Computed values

IrPd3 [P-3m1] by DFT (LDA) => mean atomic volume 14.1 Å³/atom
TaNbN2 [Pmm2], neutral Nb-on-Ta antisite (site 2 of 2), 24-atom cell by DFT-PBE => N(E) within ~0.4 eV of EF 0.095 states/eV per atom